formula; space group; system; functional; remark; surface energy [J/m²]
indium gallium aluminum arsenide In2Ga2AlAs5; I-4m2; (100) slab, slab thickness = 4.1 Å; DFT (PBEsol); -; 0.54
ScPtNiGa intermetallic; P-6m2; (11-20) slab, slab thickness = 10.4 Å; HSE06 hybrid DFT; doubtful: it includes the strain energy of another functional's geometry; 1.60
Mg2Y3In intermetallic; P-3m1; (10-10) slab, slab thickness = 9.1 Å; HSE06 hybrid DFT; doubtful: it includes the strain energy of another functional's geometry; 1.19
Ir3Se2Te4(110); C2/m; slab thickness = 15.4 Å; r2SCAN meta-GGA; -; 1.14
Zr2MoAu intermetallic; P4/mmm; (110) slab, slab thickness = 4.8 Å; HSE06 hybrid DFT; doubtful: it includes the strain energy of another functional's geometry; 1.79
Y3Cu2 intermetallic; Cmmm; (100) slab, slab thickness = 4.4 Å; DFT-LDA; doubtful: it includes the strain energy of another functional's geometry; 1.23
LiLa2NbO6; P21/c; (010) surface, 5.8 Å film; DFT (PBEsol); -; 1.02
CrRh5 intermetallic; Cmmm; (010) slab, slab thickness = 22.4 Å; SevenNet-l3i5 (machine-learned potential); -; 2.07
strontium iridium germanide SrIr2Ge2; I4/mmm; (100) slab, slab thickness = 6.3 Å; r2SCAN meta-GGA; -; 1.46
niobium cobalt phosphide NbCoP; Pnma; (010) slab, slab thickness = 7.1 Å; DFT (PBEsol); -; 2.87
Bi2InS4Cl(010); C2/m; slab thickness = 9.7 Å; DFT (PBEsol); -; 0.54
SrNiTeO6(11-20); P312; slab thickness = 7.5 Å; r2SCAN meta-GGA; doubtful: the cells may be in different spin or electronic states, so their differences needn't come from the stated change; 1.48